rev-vdW-DF2 predicts that the point defect Sb_Te (next to 1 Nb and 2 W) in NbW2MoTe8 (space group Pmm2, #25) (site fraction 1/16) has a D(E) averaged from about 0.4 eV below to about 0.4 eV above EF of 0.389 states/eV per atom.